Computed values

Compound & Symmetry & System & Functional & Remark & Result \\
\hline
MgNiSi & P4/nmm & (100) surface, 9.6 Å film & r²SCAN+rVV10 & - & surface energy 1.51 J/m2 \\
MgPt₆Bi & #123 & neutral Pt vacancy (next to 4 Mg and 8 Pt), vs. pure elements, 32 atoms/cell & DFT (PBEsol) & - & defect formation energy 1.92 eV \\
Ca₃Ga₂Ge₄ & #12 & In substituting for Ge (next to 1 Ga and 2 Ge), 1 out of 12 & MACE-MPA-0 (machine-learned potential) & - & substitution energy 0.31 eV \\
Ru₂RhAl₃ & #164 & (101̄0) slab, 14.6 Å thin film & DFT (PBEsol) & - & work function 4.54 eV \\
YTaN₂O & #26 & (010) slab, 10.9 Å thin film & r²SCAN+rVV10 & - & surface energy 1.44 J/m2 \\
Ti₆O & #65 & (100) slab, 8.8 Å thin film & DFT (PBEsol) & - & surface energy 2.13 J/m2 \\
PdAuAl2 & Pmn21 & - & BEEF-vdW & doubtful: the cell and its end members may not have kept one structure & energy of mixing from AuAl and PdAl in the Pnma structure -29.61 meV/atom \\
Bi₂Sb₄SeTe₈ & #8 & isolated sheet, 1L & HSE06+D3 & - & mean distance to the nearest neighbour 2.968 Å; height between the outermost atoms 7.462 Å; lattice constant a 4.255 Å; lattice constant b 22.15 Å \\
UOTe & #129 & S substituting for O, 1 out of 8 & DFT (PBEsol) & - & lattice constant a 3.996 Å; lattice constant c 7.408 Å; mean distance from the doped site to its 4 nearest neighbours 2.527 Å; change in volume per atom 3.095 % \\
TaWSSe₃ & #187 & vanadium substituting for Ta, 1 out of 6 & DFT (r2SCAN) & - & density of states within about 0.4 eV of the Fermi level 0.236 states/eV per atom; spin polarisation near the Fermi level -25.38 %; net spin moment of the cell 4.878 μB; largest spin moment on one atom 1.578 μB \\
Ca₂Fe₂Ge₂N & #12 & (010) slab, 3.9 Å thin film & hybrid DFT (HSE06) & - & density of states within about 0.2 eV of the Fermi level 0.256 states/eV per atom \\
MgPt₅Ag₂ & #139 & (100) slab, 7.9 Å thin film & DFT (PBEsol) & - & density of states within about 0.2 eV of the Fermi level 0.849 states/eV per atom \\
KCuS & #194 & neutral S-on-Cu antisite, 24-atom simulation cell & DFT (r2SCAN) & - & mean outward shift of the defect site's first shell of neighbours 0.260 Å; largest shift of a host atom 0.350 Å \\
B31 NiSi & - & (001) slab, 11.0 Å thin film & PET-OMat-S (machine-learned potential) & - & surface energy 1.81 J/m2 \\
BaSrMgZnN & #47 & - & hybrid DFT (HSE06) & - & calculated band gap 0.00 eV \\
HfRuSi & #62 & (010) slab, 8.1 Å thin film & hybrid DFT (HSE06) & doubtful: it includes the strain energy of another functional's geometry & surface energy 2.84 J/m2 \\
Mo2Re2S7Se & Pm & neutral S vacancy (site 1 of 7), 24-atom cell, from the pure elements & SevenNet-0 (machine-learned potential) & doubtful: it includes the strain energy of another functional's geometry & defect formation energy 1.86 eV \\
Bi2InO4F & C2/m & (010) surface, 5.1 Å film & hybrid DFT (HSE06) & - & mean distance to the nearest neighbour 2.111 Å; distance between the film's outermost nuclei 3.437 Å; shortest distance between two atoms 1.954 Å \\
Sr2TcO4 & - & (001) film, about 13 Å thick, with Ba for the outermost Sr & DFT (PBEsol) & - & mean distance to the nearest neighbour 2.153 Å; height between the outermost atoms 10.62 Å; distance from a replaced site to the nearest atom of the rest of the film 2.712 Å \\
MgAs₂P₂ & #14 & - & DFT (r2SCAN) & - & onset of strong absorption (10 per μm) 2.120 eV; reflectance at 589 nm 33.99 %; refractive index at 589 nm 3.736; extinction coefficient at 589 nm 0.459; refractive index at 193 nm 1.876; extinction coefficient at 193 nm 2.635 \\
PtAu₄Ag₄ & #139 & (001) slab, 8.2 Å thin film & hybrid DFT (HSE06) & doubtful: the k-mesh, or the interpolation on it, may be too coarse & density of states within about 0.2 eV of the Fermi level 0.242 states/eV per atom \\
Ca₂CuF₈ & #12 & - & r²SCAN+SOC & - & net moment 0.09 μB/atom \\
MgCdZn2Se4 & Cm & (010) surface, 8.2 Å film & HISS & - & calculated band gap 3.27 eV \\
ordered Mg₀.₅Cd₀.₅S & #8 & (010) slab, 4.1 Å thin film & PET-MAD-S 1.6 (machine-learned potential) & - & surface energy 0.48 J/m2 \\